DFT results

Compound; Space group; System; Method; Calculated band gap [eV]
Cd5STe4; R3m; -1.6% uniaxial strain along [1-100]; DFT-r2SCAN; 0.7
GaRh2CaSi; No. 107; at 5 GPa; DFT (LDA); 0.0